Computed values

According to rSCAN, rhombohedral IKO$_{3}$ (started as R3) (remark: doubtful: it includes the strain energy of another functional's geometry) has a relative total energy (P1 phase taken as zero) of 7.26 meV/atom. According to GGA-PBEsol, ReO3-type O$_{3}$W (remark: doubtful: it includes the strain energy of another functional's geometry) has a relative total energy (P1 phase taken as zero) of -10.22 meV/atom. According to DFT-LDA, alpha-quartz O$_{2}$Si has a relative total energy (P1 phase taken as zero) of -55.72 meV/atom.